## SnSiGe$_{2}$ (Cm), Cm ordered phase, 61% dissimilar pairs
DFT-PBE results
a: 21.59 Å
lattice parameter b: 4.162 Å
cell length c: 7.243 Å
ρ: 4.737 g/cm3
average nearest-neighbour interatomic distance: 2.491 Å
cell angle beta (conventional cell): 109.3 degrees